Computed values

compound	method	remark	bond dissociation energy (BDE) at 0 K [eV]
dissociation of SbHBr2 into SbHBr and Br in the gas phase	r2SCAN-D4//ωB97X-D3(BJ)	not checked against measurements	2.76